Computed values

crystal	space group	system	theory	Si Bader charge q (ground state) [e]	Bader charge difference Δq of Si (defective minus pristine crystal) [e]
alpha-quartz SiO2	P3221	P on Si's site next to interstitial O, charge +1, atom: Si with 4 O at 1.60 to 1.69 Å, 3.1 Å from the defect	r²SCAN	3.23	0.00